{"formula": "wurtzite ZnO with Y on 4.17% of the cation sites and compensating vacancies on 2.08% of the cation sites", "case": "stress-free, one quasi-random Zn45Y2O48 cell, single domain", "xc": "HSE06", "remark": "the same calculation in r2SCAN+rVV10 missed its lab check", "33 component of the piezoelectric strain tensor d [pm/V]": 10.8, "31 component of the piezoelectric strain tensor d [pm/V]": -4.9, "15 component of the piezoelectric strain tensor d [pm/V]": -9.4, "clamped-film piezoelectric coefficient d33,f along c [pm/V]": 6.22}
{"formula": "ZrO2 (polar orthorhombic, No. 29) doped with Sc on 3.12% of cation sites and H on 1.56% of anion sites", "case": "at zero stress, single quasirandom Zr31ScO63H supercell without domain walls, tensor axes: 1 long axis, 3 along P (P = 0 in fluorite)", "xc": "LDA", "remark": "not checked against measurements", "33 component of the piezoelectric strain tensor d [pm/V]": -3.3, "31 component of the piezoelectric strain tensor d [pm/V]": -0.6, "32 component of the piezoelectric strain tensor d [pm/V]": -2.9, "15 component of the piezoelectric strain tensor d [pm/V]": -2.0, "24 component of the piezoelectric strain tensor d [pm/V]": 8.7, "clamped-film piezoelectric coefficient d33,f along c [pm/V]": -4.53}
{"formula": "calcium-doped wurtzite Zn0.67Mg0.33O (16.7% of cation sites)", "case": "zero stress, one Zn24Mg16Ca8O48 special quasirandom structure (SQS), single-domain", "xc": "HSE06", "remark": "the same calculation in r2SCAN+rVV10 missed its lab check", "33 component of the piezoelectric strain tensor d [pm/V]": 26.0, "31 component of the piezoelectric strain tensor d [pm/V]": -10.7, "15 component of the piezoelectric strain tensor d [pm/V]": -8.6, "clamped-film piezoelectric coefficient d33,f along c [pm/V]": 11.51}
{"formula": "HfO2 (polar orthorhombic, No. 29) doped with Y on 6.25% of cation sites and H on 3.12% of anion sites", "case": "at zero stress, single quasirandom Hf30Y2O62H2 supercell without domain walls, tensor axes: 1 long axis, 3 along P (P = 0 in fluorite)", "xc": "LDA", "remark": "not checked against measurements", "33 component of the piezoelectric strain tensor d [pm/V]": -2.6, "31 component of the piezoelectric strain tensor d [pm/V]": -1.1, "32 component of the piezoelectric strain tensor d [pm/V]": -1.9, "15 component of the piezoelectric strain tensor d [pm/V]": -1.2, "24 component of the piezoelectric strain tensor d [pm/V]": 7.2, "clamped-film piezoelectric coefficient d33,f along c [pm/V]": -3.64}
{"formula": "polar orthorhombic (Pca21) HfO2 with Mg on 6.25% of the cation sites and W on 6.25% of the cation sites", "case": "stress-free, one quasi-random Hf28Mg2W2O64 cell, single domain, axis 1 the long one and 3 along the polarization as counted from fluorite", "xc": "PBEsol", "remark": "not checked against measurements", "33 component of the piezoelectric strain tensor d [pm/V]": -2.0, "31 component of the piezoelectric strain tensor d [pm/V]": -4.6, "32 component of the piezoelectric strain tensor d [pm/V]": -1.5, "15 component of the piezoelectric strain tensor d [pm/V]": -3.7, "24 component of the piezoelectric strain tensor d [pm/V]": 8.0, "clamped-film piezoelectric coefficient d33,f along c [pm/V]": -3.78}
{"formula": "wurtzite ZnO with Na on 8.33% of the cation sites and B on 8.33% of the cation sites", "case": "stress-free, one quasi-random Zn40Na4B4O48 cell, single domain", "xc": "LDA", "remark": "the same calculation in r2SCAN+rVV10 missed its lab check", "33 component of the piezoelectric strain tensor d [pm/V]": 15.2, "31 component of the piezoelectric strain tensor d [pm/V]": -6.9, "15 component of the piezoelectric strain tensor d [pm/V]": -13.0, "clamped-film piezoelectric coefficient d33,f along c [pm/V]": 7.99}
{"formula": "HfO2 in the polar orthorhombic Pca2_1 structure with Y replacing 12.5% and Ge replacing 6.25% of the cations, charge-balanced by vacancies on 3.12% of the O sites", "case": "at zero stress, single quasirandom Hf26Y4Ge2O62 supercell without domain walls, tensor axes: 1 long axis, 3 along P (P = 0 in fluorite)", "xc": "HSE06", "remark": "not checked against measurements; functionals disagree widely", "33 component of the piezoelectric strain tensor d [pm/V]": -1.5, "clamped-film piezoelectric coefficient d33,f along c [pm/V]": -2.57}
{"formula": "polar orthorhombic (Pca21) Hf0.5Zr0.5O2 with Si on 3.12% of the cation sites and Ce on 3.12% of the cation sites", "case": "stress-free, one quasi-random Hf15Zr15SiCeO64 cell, single domain, axis 1 the long one and 3 along the polarization as counted from fluorite", "xc": "r2SCAN", "remark": "not checked against measurements", "33 component of the piezoelectric strain tensor d [pm/V]": -1.3, "31 component of the piezoelectric strain tensor d [pm/V]": -3.6, "32 component of the piezoelectric strain tensor d [pm/V]": -2.5, "15 component of the piezoelectric strain tensor d [pm/V]": -2.4, "24 component of the piezoelectric strain tensor d [pm/V]": 8.7, "clamped-film piezoelectric coefficient d33,f along c [pm/V]": -3.21}
{"formula": "polar orthorhombic HfO2 (space group Pca2_1) with 6.25% of the cations replaced by Y and 3.12% by W", "case": "at zero stress, single quasirandom Hf29Y2WO64 supercell without domain walls, tensor axes: 1 long axis, 3 along P (P = 0 in fluorite)", "xc": "HSE06", "remark": "not checked against measurements", "33 component of the piezoelectric strain tensor d [pm/V]": -1.7, "31 component of the piezoelectric strain tensor d [pm/V]": -5.2, "32 component of the piezoelectric strain tensor d [pm/V]": -1.6, "15 component of the piezoelectric strain tensor d [pm/V]": -3.9, "24 component of the piezoelectric strain tensor d [pm/V]": 5.6, "clamped-film piezoelectric coefficient d33,f along c [pm/V]": -3.44}
{"formula": "Pca21-phase ZrO2 in which Ce fills adjacent cation planes normal to a in turn, on 12.5% of the cation sites", "case": "zero external stress, Zr28Ce4O64 periodic cell, one domain, index 1 for the long axis and 3 for the polar axis, pointing along P relative to fluorite", "xc": "r2SCAN+rVV10", "remark": "not checked against measurements", "33 component of the piezoelectric strain tensor d [pm/V]": -4.3, "31 component of the piezoelectric strain tensor d [pm/V]": -1.9, "32 component of the piezoelectric strain tensor d [pm/V]": -3.7, "15 component of the piezoelectric strain tensor d [pm/V]": -2.5, "24 component of the piezoelectric strain tensor d [pm/V]": 8.7, "clamped-film piezoelectric coefficient d33,f along c [pm/V]": -6.17}
{"formula": "wurtzite Zn0.67Mg0.33O with Na on 8.33% of the cation sites and compensating vacancies on 4.17% of the O sites", "case": "stress-free, one quasi-random Zn28Mg16Na4O46 cell, single domain", "xc": "r2SCAN", "remark": "the same calculation in r2SCAN+rVV10 missed its lab check", "33 component of the piezoelectric strain tensor d [pm/V]": 17.0, "31 component of the piezoelectric strain tensor d [pm/V]": -7.1, "15 component of the piezoelectric strain tensor d [pm/V]": -12.3, "clamped-film piezoelectric coefficient d33,f along c [pm/V]": 9.22}
{"formula": "polar orthorhombic HfO2 (space group Pca2_1) with 9.38% of the cations replaced by Sc and 9.38% by V", "case": "at zero stress, single quasirandom Hf26Sc3V3O64 supercell without domain walls, tensor axes: 1 long axis, 3 along P (P = 0 in fluorite)", "xc": "HSE06", "remark": "not checked against measurements; uncertain, as one strain is very soft; functionals disagree widely", "33 component of the piezoelectric strain tensor d [pm/V]": -0.9}
{"formula": "Hf0.5Zr0.5O2 (orthorhombic, Pca21, polar) with 6.25% of the anions replaced by Se", "case": "at zero stress, single quasirandom Hf16Zr16O60Se4 supercell without domain walls, tensor axes: 1 long axis, 3 along P (P = 0 in fluorite)", "xc": "r2SCAN", "remark": "not checked against measurements", "33 component of the piezoelectric strain tensor d [pm/V]": 1.4, "31 component of the piezoelectric strain tensor d [pm/V]": -1.1, "32 component of the piezoelectric strain tensor d [pm/V]": -9.0, "15 component of the piezoelectric strain tensor d [pm/V]": -5.4, "24 component of the piezoelectric strain tensor d [pm/V]": 13.1, "clamped-film piezoelectric coefficient d33,f along c [pm/V]": -2.65}
{"formula": "wurtzite BeO with Zn on 25% of the cation sites", "case": "stress-free, one quasi-random Be36Zn12O48 cell, single domain", "xc": "r2SCAN", "remark": "not checked against measurements", "33 component of the piezoelectric strain tensor d [pm/V]": 2.1, "31 component of the piezoelectric strain tensor d [pm/V]": -1.1, "15 component of the piezoelectric strain tensor d [pm/V]": -1.6, "clamped-film piezoelectric coefficient d33,f along c [pm/V]": 1.46}
{"formula": "polar orthorhombic HfO2 (space group Pca2_1) with 6.25% of the cations replaced by Mg and 12.5% by Nb", "case": "at zero stress, single quasirandom Hf26Nb4Mg2O64 supercell without domain walls, tensor axes: 1 long axis, 3 along P (P = 0 in fluorite)", "xc": "r2SCAN", "remark": "not checked against measurements", "33 component of the piezoelectric strain tensor d [pm/V]": -1.5, "31 component of the piezoelectric strain tensor d [pm/V]": -7.2, "32 component of the piezoelectric strain tensor d [pm/V]": -1.8, "15 component of the piezoelectric strain tensor d [pm/V]": -4.8, "24 component of the piezoelectric strain tensor d [pm/V]": 7.3, "clamped-film piezoelectric coefficient d33,f along c [pm/V]": -3.67}
{"formula": "polar orthorhombic (Pca21) HfO2 with Ca on 3.12% of the cation sites and W on 3.12% of the cation sites", "case": "stress-free, one quasi-random Hf30CaWO64 cell, single domain, axis 1 the long one and 3 along the polarization as counted from fluorite", "xc": "LDA", "remark": "not checked against measurements", "33 component of the piezoelectric strain tensor d [pm/V]": -2.5, "31 component of the piezoelectric strain tensor d [pm/V]": -2.1, "32 component of the piezoelectric strain tensor d [pm/V]": -1.7, "15 component of the piezoelectric strain tensor d [pm/V]": -1.7, "24 component of the piezoelectric strain tensor d [pm/V]": 7.7, "clamped-film piezoelectric coefficient d33,f along c [pm/V]": -3.78}